At the r²SCAN level, a suspended (100)-oriented film, 1.14 nm in thickness, of Rh [Fm-3m] (6 atomic layers thick, top surface covered by an ordered chlorine overlayer at 6.9 atoms nm⁻², T = 300 K, current ∥ [011]) (remark: not checked against measurements; magnetic here, unlike the bulk, perhaps spuriously; functionals differ widely on its moments) shows a ballistic conductance normalised to width of 18.8 G₀/nm, a Sharvin conductance per unit cross section G_Sh/A of 1.28 ×10¹⁵ S/m², a Sharvin conductance per unit area relative to the bulk value of 0.552, a σ/σ_bulk in the constant relaxation time approximation with τ = τ_bulk of 0.372, a relative contribution of the majority spin channel to the total ballistic conductance of 53 % and a G_bal/G_bal,clean along the same crystal direction of 0.693.